Cd-Hf-Zn compound CdHfZn (space group I4mm, No. 107) by r2SCAN+rVV10 => atomic volume 18.3 Å³ per atom
Al5P4Sb (space group I-4m2) by DFT-r2SCAN => atomic volume 22.1 Å³ per atom
Ca$_2$PbBr$_6$ (calcium lead bromide) (space group C2/m, No. 12), +1.2% biaxial strain in the (001) plane by RS-DDH+SOC => calculated band gap 4.57 eV
Be$_2$Sn$_2$P$_3$Bi (space group C2, No. 5) by DFT-HSE06 => ΔH$_f$ -0.13 eV atom⁻¹
CdB$_2$O$_4$ (space group Cccm, No. 66), -0.8% uniaxial strain along [100] by DFT-r2SCAN => strain energy E$_s$ 0.886 meV per atom, uniaxial normal stress (compression negative) -3.772 GPa
La5YAu4Zn2 (space group I4mm) by DFT-PBEsol (remark: without LO-TO splitting) => top zone-centre optical mode 148 cm⁻¹
InGa$_3$Al$_2$P$_6$ (indium gallium aluminum phosphide) (space group Pmm2, No. 25) by DD-r2SCANH => calculated min. direct gap 2.261 eV
VRuCoSi$_3$ (vanadium ruthenium cobalt silicide) (space group R3m, No. 160), at 6 GPa by SevenNet-l3i5 (machine-learned potential) => atomic volume 13.6 Å³ per atom
MnZrF$_6$ (manganese zirconium fluoride) (space group R$\bar{3}$, No. 148), on the lattice of MnVF6 by DFT-r2SCAN => wavenumber of the lowest-lying optical phonon at the Brillouin zone centre (negative if imaginary) 94.67 cm⁻¹
SnMnCu$_2$OSe$_3$ (space group Cm, No. 8) by PBEsol+DMFT => max. long-lived d moment (PM state) 4.535 μ_B, largest equal-time local magnetic moment of any d shell 4.576 μ_B
Cu-Ag-Zn compound Cu$_2$AgZn (space group P4/mmm, No. 123) by DFT-r2SCAN => atomic volume 13.4 Å³ per atom
Ta-Mn-Co-Al compound TaMnCoAl (space group F$\bar{4}$3m, No. 216), at 1.5 GPa by DFT-PBEsol => atomic volume 12.6 Å³ per atom
AlB$_2$N$_3$ (space group P$\bar{4}$m2, No. 115), at 4.5 GPa by DFT-HSE06 => calculated min. direct gap 4.717 eV
MoW$_2$S$_5$Te (space group P3m1, No. 156) by HSE06+D3(BJ) => calculated band gap 0.64 eV
ordered W$_{0.25}$Mo$_{0.75}$S$_{0.25}$Se$_{1.75}$ (space group P3m1, No. 156), at 4.5 GPa by r2SCAN+D3(BJ) (remark: without LO-TO splitting) => top zone-centre optical mode 450 cm⁻¹
ordered VGe$_{0.25}$Sn$_{0.75}$ (space group P$\bar{4}$3m, No. 215) by r2SCAN+rVV10 (remark: not the ground state) => calculated band gap 0.00 eV